Computed values

r2SCAN+rVV10 predicts that LiIn2AsS2 in I-4m2, #119 has an elastic shear modulus of 21 GPa and a modulus of elasticity in tension of 56 GPa.

DFT-r2SCAN predicts that Li6ZnCl8 in Fm-3m, #225 has an elastic shear modulus of 20 GPa and a modulus of elasticity in tension of 49 GPa.